Calculated properties

At the r²SCAN level, the Si(001) slab with an additional 1 C, 3 O and 2 H (config. 781414) shows an energy referenced to the starting point of -0.82 eV.